DFT results

According to PBE0-D3(BJ), the gas-phase reaction ZrCl4(NH3) → ZrCl4 + NH3 (remark: not checked against measurements) has a bond dissociation enthalpy, ΔH_298 of 90.8 kJ mol⁻¹ and a ΔS(298 K, 1 bar) for the reaction of 132 J/(mol K).
At the transition-state theory on r²SCAN+rVV10 level, bis(ethylcyclopentadienyl)ruthenium adsorbed on a full inhibitor layer of ethanethiol (bound by EtSH → C2H5S* + ½ H2; 6.1 per nm²), less one molecule per cell, on bare (111) face of copper (1.48 nm² surface unit cell) (remark: not checked against measurements; with estimated vibrations) shows an Arrhenius E_des for intact molecular desorption at 250 °C of 0.67 eV, a log10 of the prefactor of molecular desorption in s⁻¹ at 250 °C of 18.2, a log10 of the molecular desorption rate constant in s⁻¹ at 150 °C of 10.2, a log10 of the molecular desorption rate constant in s⁻¹ at 250 °C of 11.8 and a log10 of the molecular desorption rate constant in s⁻¹ at 350 °C of 12.8.